First-principles data

We ran ωB97M-V/SMD//B3LYP-D4 with 12 explicit outer waters plus a DLPNO-CCSD(T) correction found without them on the complexation of aqueous [TaO(OH)3(H2O)2] by C3H7NO2 to form [TaO(C3H7NO2)(OH)3(H2O)] with loss of H2O (ligand, in any protonation state: L-alaninate) (remark: not checked against measurements, and ωB97M-V/SMD's mean absolute error on binding constants is 1.8 log units) and found that its base-10 logarithm of the equilibrium constant at 25 °C is 0.2. We ran ωB97M-V/SMD//B3LYP-D4 with no outer waters on the complexation of aqueous [TaO(OH)3(H2O)2] by C4H6O4 to form [TaO(C4H5O4)(OH)2(H2O)2] with loss of H2O (ligand, in any protonation state: succinate) (remark: not checked against measurements, and ωB97M-V/SMD's mean absolute error on binding constants is 8.1 log units) and found that its base-10 logarithm of the equilibrium constant at 25 °C is 3.9 and its standard Gibbs free energy of reaction at 25 °C is -22.1 kJ mol⁻¹. When the complexation of aqueous [Sn(OH)4(H2O)2] by NH3 to form [Sn(NH3)(OH)4(H2O)] with loss of H2O is calculated with PBE0-D3(BJ)/SMD//B3LYP-D4 with 12 explicit outer waters (remark: not checked against measurements, and ωB97M-V/SMD's mean absolute error on binding constants is 1.8 log units), the base-10 logarithm of the equilibrium constant at 25 °C is 5.6. We ran PBE0-D3(BJ)/SMD//B3LYP-D4 with no outer waters and a literature proton hydration energy on the aqueous equilibrium [TiO2Cl(OH)]²⁻ + Cl⁻ + H⁺ ⇌ [TiOCl2(OH)2]²⁻ (remark: not checked against measurements, and ωB97M-V/SMD's mean absolute error on binding constants is 8.1 log units) and found that its base-10 logarithm of the equilibrium constant at 25 °C is 18.2. When the formation of [AsO2(H3SiO4)(OH)]⁻ and H2O from [AsO2(OH)2]⁻ and H4SiO4 in aqueous media (ligand, in any protonation state: silicate) is calculated with LC-ωPBE-D3(BJ)/SMD//B3LYP-D4 with no outer waters (remark: not checked against measurements, and ωB97M-V/SMD's mean absolute error on binding constants is 8.1 log units), the base-10 logarithm of the equilibrium constant at 25 °C is -0.2. When the aqueous equilibrium [Zr(OH)4(H2O)2] + C3H7NO2 ⇌ [Zr(C3H6NO2)(OH)3(H2O)] + 2 H2O (ligand, in any protonation state: L-alaninate) is calculated with LC-ωPBE-D3(BJ)/SMD//B3LYP-D4 with no outer waters (remark: not checked against measurements, and ωB97M-V/SMD's mean absolute error on binding constants is 8.1 log units), the base-10 logarithm of the equilibrium constant at 25 °C is 7.6. When the aqueous equilibrium [TaO(OH)3(H2O)2] + H2PO2⁻ + H⁺ ⇌ [Ta(H2PO2)(OH)4(H2O)] + H2O (ligand, in any protonation state: hypophosphite) is calculated with LC-ωPBE-D3(BJ)/SMD//B3LYP-D4 with no outer waters and a literature proton hydration energy (remark: not checked against measurements, and ωB97M-V/SMD's mean absolute error on binding constants is 8.1 log units), the base-10 logarithm of the equilibrium constant at 25 °C is 13.3. When the aqueous equilibrium [VO2(OH)2]⁻ + C2H5NO2 ⇌ [VO2(C2H4NO2)(OH)]⁻ + H2O (ligand, in any protonation state: glycinate) is calculated with PBE0-D3(BJ)/SMD//B3LYP-D4 with 12 explicit outer waters (remark: not checked against measurements, and ωB97M-V/SMD's mean absolute error on binding constants is 1.8 log units), the base-10 logarithm of the equilibrium constant at 25 °C is -3.2. When the aqueous equilibrium [B(OH)3] + C6H6O2 ⇌ [B(C6H5O2)(OH)2] + H2O (ligand, in any protonation state: catecholate) is calculated with LC-ωPBE-D3(BJ)/SMD//B3LYP-D4 with no outer waters (remark: not checked against measurements, and ωB97M-V/SMD's mean absolute error on binding constants is 8.1 log units), the base-10 logarithm of the equilibrium constant at 25 °C is -4.4. We ran DLPNO-CCSD(T)/CBS//B3LYP-D4 plus ωB97M-V/SMD solvation with no outer waters on the formation of [WO2(C4H4O6)(OH)]⁻ and H2O from [WO3(OH)]⁻ and C4H6O6 in aqueous media (ligand, in any protonation state: L-tartrate) (remark: not checked against measurements, and ωB97M-V/SMD's mean absolute error on binding constants is 8.1 log units) and found that its base-10 logarithm of the equilibrium constant at 25 °C is 6.0. When the formation of [Si(C2H3O2)2(OH)3]⁻ and H2O from [Si(C2H3O2)(OH)4]⁻ and C2H4O2 in aqueous media (ligand, in any protonation state: acetate) is calculated with ωB97M-V/SMD//B3LYP-D4 with 12 explicit outer waters plus a DLPNO-CCSD(T) correction found without them (remark: not checked against measurements, and ωB97M-V/SMD's mean absolute error on binding constants is 1.8 log units), the base-10 logarithm of the equilibrium constant at 25 °C is 2.0. When the complexation of aqueous [Zr(OH)4(H2O)2] by HF to form [ZrF(OH)3(H2O)2] with loss of H2O is calculated with ωB97M-V/SMD//B3LYP-D4 with 12 explicit outer waters (remark: not checked against measurements, and ωB97M-V/SMD's mean absolute error on binding constants is 1.8 log units), the base-10 logarithm of the equilibrium constant at 25 °C is 6.6 and the standard Gibbs free energy of reaction at 25 °C is -37.6 kJ mol⁻¹.